With strained cells' stresses (r2SCAN+rVV10), we obtain for tetragonal CdSb2 (I4122) (temperature: 600, bands: hse06, carriers: holes, doping: 19) a longitudinal modulus CL as entered in AMSET of 57 GPa.
Calculations on Ag2AuSn5P6 (Cm) with strained cells' stresses (r2SCAN) yield a longitudinal modulus CL as entered in AMSET of 102 GPa.
With strained cells' stresses (r2SCAN+rVV10), we obtain for GeAsTe (Pnna) (temperature: 600, bands: hse06, carriers: electrons, doping: 19) a longitudinal modulus CL as entered in AMSET of 39 GPa.
With strained cells' stresses (r2SCAN+rVV10), we obtain for rhombohedral Bi4CoRh3Te4 (R3) (temperature: 600, bands: hse06, carriers: holes, doping: 19) a longitudinal modulus CL as entered in AMSET of 188 GPa.